Computed values

adsorbate-free Si(001)-2×1 with SB steps in the rebonded configuration, reaction SiH2Cl2(g) → SiHCl2* + H* (dissociative adsorption) at the two atoms of the upper terrace's last dimer (bare Si and bare Si), slab model with a 4.73 nm² lateral cell by transition-state theory on HSE06-D3(BJ)//r2SCAN+rVV10 (remark: r2SCAN+rVV10 missed its lab check on barriers; the steps were kept buckled, though a level form with spins is lower in some methods) -> log10 of the reaction rate per free site in s⁻¹ from the gas at 1 Torr and 400 °C 3.2, log10 of the reaction rate per free site in s⁻¹ from the gas at 1 Torr and 600 °C 2.8, log10 of the reaction rate per free site in s⁻¹ from the gas at 1 Torr and 800 °C 2.6, log10 of the reaction rate per free site in s⁻¹ from the gas at 1 Torr and 1000 °C 2.5, lg(k/s⁻¹), adsorbed state → TS, at 400 °C 8.9, lg(k/s⁻¹), adsorbed state → TS, at 600 °C 9.6